Computed values

Crystal & System & Functional & Largest angle subtended at Sn by two Cl atoms [deg] \\
\hline
gaseous Sn(CH2tBu)Cl3⁻ & doublet, anion of: trichloro(neopentyl)tin & ωB97X-D3(BJ) & 157 \\
gaseous Sn(nBu)Cl3⁻ & doublet, anion of: butyltrichlorotin & ωB97X-D3(BJ) & 152 \\